Computed values

Al/Ru-terminated RuAl(110) with adsorbed Al(CH3)3 by rev-vdW-DF2 -> smallest bond length between Al of the adsorbate and Ru of the surface 2.52 Å, shortest Al(adsorbate)–Al(surface) bond length 2.68 Å, smallest bond length between C of the adsorbate and Ru of the surface 2.35 Å, longest Al-C bond length in the adsorbate 2.15 Å